First-principles data

Task: estimate the r²SCAN+rVV10 result for I-covered Pt(111) at a coverage of 1.2 I atoms/nm², starting from the clean surface (0.80 nm² cell) (remark: from a provisional projection; r2SCAN+rVV10's magnetism here may be an artefact).
Answer: baseline mean ICOHP per surviving Pt–Pt back bond, prior to modification, surface Pt that goes on to bond 1 added I -1.08 eV and final-state average ICOHP of the unbroken back bonds to Pt of surface Pt atoms having 1 added I neighbours -1.00 eV